DFT results

- AlxGa1−xN (x = 0.0625)–InxAl1−xN (x = 0.25) heterointerface, coherently strained to (0001)-oriented GaN: HSE06 + SOC calculated energy gap of Al0.0625Ga0.9375N 3.35 eV
- AlxGa1−xAs (x = 0.375)–AlAs1−xPx (x = 0.3125) heterointerface, coherently strained to (001)-oriented GaAs: HSE06 + SOC conduction-band edge of AlAs0.6875P0.3125 above that of Al0.375Ga0.625As -0.356 eV, valence-band edge of Al0.375Ga0.625As above that of AlAs0.6875P0.3125 0.474 eV, calculated energy gap of Al0.375Ga0.625As 1.81 eV, calculated energy gap of AlAs0.6875P0.3125 1.93 eV
- film of orthorhombic TlAgTe (001) on zinc-blende BN (111)B: r²SCAN+rVV10 work of separation 0.907 J m⁻², shortest nearest-neighbor distance across the interface 2.21 Å, dipole-induced potential shift at the interface -0.728 eV
- monolayer SnSe on Sb(0001): r²SCAN+rVV10 unrelaxed work of adhesion 0.364 J m⁻², interlayer distance 3.19 Å, contact work function 4.16 eV, ΔE_vac on adding the sheet -0.0114 eV
- Zr5Si3 on a GaAs (100) substrate: r2SCAN interface energy per unit area 0.228 J m⁻²
- film of cubic CaTe (100) on cubic BaTe (100): r²SCAN+rVV10 work of separation 0.341 J m⁻², shortest nearest-neighbor distance across the interface 3.53 Å, dipole-induced potential shift at the interface 0.224 eV
- monolayer GeI2 stacked on monolayer MoxW1−xSe2 (x = 0.75): HSE06 with r²SCAN's spin-orbit shift calculated energy gap of Mo0.75W0.25Se2 1.78 eV, calculated energy gap of GeI2 2.66 eV
- SnS2 on PbBi2Te4: r²SCAN+rVV10 with HSE06 band edges conduction-band edge of SnS2 above that of PbBi2Te4 0.222 eV
- film of α-B6O (0001) on TiO2 (101) [P4_2/mnm]: r²SCAN+rVV10 work of separation 3.46 J m⁻², shortest nearest-neighbor distance across the interface 1.41 Å, dipole-induced potential shift at the interface 0.364 eV
- film of hexagonal Mg (10-11) on trigonal Te (10-10): r²SCAN+rVV10 (remark: this method failed a lab check: work of separation) work of separation 1.32 J m⁻²
- orthorhombic Si2CN4 (100) grown on tetragonal Sr4P2O (001): r²SCAN+rVV10 with HSE06 band edges valence-band edge of Si2CN4 above that of Sr4P2O -3.16 eV, conduction-band edge of Si2CN4 above that of Sr4P2O 0.705 eV
- F-43m TmNiSb(100) on Fd-3m Ge(100): r²SCAN+rVV10 work of separation 1.79 J m⁻², shortest nearest-neighbor distance across the interface 2.23 Å, dipole-induced potential shift at the interface -0.694 eV
- film of cubic SnTe (111) on cubic Si (111), fit 3: r²SCAN+rVV10 shortest nearest-neighbor distance across the interface 2.57 Å
- monolayer Cu2WS4 stacked on monolayer WSeS: r²SCAN+rVV10 with HSE06 band edges (remark: this method failed a lab check: barrier for holes) valence-band edge of WSeS above that of Cu2WS4 0.427 eV
- film of tetragonal ZrSiSe (001) on tetragonal VNi3 (001), fit 2: r²SCAN+rVV10 work of separation 1.88 J m⁻², shortest nearest-neighbor distance across the interface 2.27 Å, contact potential difference Φ(ZrSiSe) − Φ(VNi3) 0.256 eV
- film of body-centered tetragonal Pa (101) on fcc Cu (100), fit 4: r²SCAN+rVV10 work of separation 3.26 J m⁻², shortest nearest-neighbor distance across the interface 2.79 Å, contact potential difference Φ(Pa) − Φ(Cu) -1.11 eV
- Ba4P2O (Cmce): r²SCAN+rVV10 V/N 31.4 Å³ per atom
- film of orthorhombic PtGe (101) on half-Heusler YPtSb (110): r²SCAN+rVV10 (remark: this method failed a lab check: work of separation) work of separation 2.18 J m⁻²
- film of cubic BaZrO3 (110) on tetragonal CuAlS2 (110): r²SCAN+rVV10 work of separation 1.31 J m⁻², shortest nearest-neighbor distance across the interface 1.74 Å, dipole-induced potential shift at the interface -1.74 eV
- Os (10-10)/ML PbI2 junction: r²SCAN+rVV10 (remark: the sheet didn't stay whole) unrelaxed work of adhesion 2.00 J m⁻², interlayer distance 2.65 Å, contact work function 5.17 eV, ΔE_vac on adding the sheet -0.217 eV
- rhombohedral RbLaO2 (0001) grown on hexagonal MoTe2 (0001): r²SCAN+rVV10 with HSE06 band edges valence-band edge of RbLaO2 above that of MoTe2 0.140 eV, conduction-band edge of RbLaO2 above that of MoTe2 3.68 eV
- LaInO3 (100) (orthorhombic perovskite structure)–Ni (001) interface: r²SCAN+rVV10 with HSE06 band edges φ_Bn 1.42 eV
- P42/mnm TaO2(100) on P-3m1 BaMg2P2(0001): r²SCAN+rVV10 with HSE06 band edges (remark: this method failed a lab check: a barrier's change between two metals on one substrate) φ_Bn 1.14 eV, φ_Bp 0.620 eV
- film of tetragonal Mo2B (211) on orthorhombic Ag3Sn (100): r²SCAN+rVV10 work of separation 2.83 J m⁻², shortest nearest-neighbor distance across the interface 2.23 Å, contact potential difference Φ(Mo2B) − Φ(Ag3Sn) 0.150 eV
- palmierite-type Ba3P2O8 (0001) grown on tetragonal BaTiO3 (100): r²SCAN+rVV10 with HSE06 band edges valence-band edge of Ba3P2O8 above that of BaTiO3 -0.759 eV, conduction-band edge of Ba3P2O8 above that of BaTiO3 3.01 eV
- film of cubic Ag2MoO4 (111) on hexagonal WSe2 (0001): r²SCAN+rVV10 work of separation 0.536 J m⁻², shortest nearest-neighbor distance across the interface 2.49 Å, dipole-induced potential shift at the interface 1.65 eV
- β-(InxGa1−x)2O3 (x = 0.125)–β-(AlxGa1−x)2O3 (x = 0.375) heterointerface, coherently strained to (−201)-oriented β-Ga2O3: a dielectric-dependent hybrid + SOC conduction-band edge of β-Al0.75Ga1.25O3 above that of β-In0.25Ga1.75O3 0.618 eV, calculated energy gap of β-In0.25Ga1.75O3 4.87 eV, calculated energy gap of β-Al0.75Ga1.25O3 5.73 eV
- film of cubic Cu3NbSe4 (110) on cubic BAs (110): r²SCAN+rVV10 work of separation 0.791 J m⁻², shortest nearest-neighbor distance across the interface 2.10 Å, dipole-induced potential shift at the interface -0.762 eV
- cubic KCl (100) grown on cubic spinel ZnAl2S4 (100): r²SCAN+rVV10 with HSE06 band edges valence-band edge of KCl above that of ZnAl2S4 -0.788 eV, conduction-band edge of KCl above that of ZnAl2S4 2.39 eV
- C2/m Ni3Sn4(100) on Immm Sr2PdO3(001): r²SCAN+rVV10 with HSE06 band edges (remark: this method failed a lab check: a barrier's change between two metals on one substrate) φ_Bn 0.469 eV, φ_Bp 1.56 eV
- PtS2 on GeH: r²SCAN+rVV10 interlayer binding energy 8.92 meV Å⁻², interlayer distance 2.66 Å, interface dipole (ID) 0.0246 eV
- film of palmierite-type Ba3V2O8 (0001) on orthorhombic LaYO3 (110): r²SCAN+rVV10 work of separation 1.26 J m⁻², shortest nearest-neighbor distance across the interface 2.49 Å, dipole-induced potential shift at the interface -1.34 eV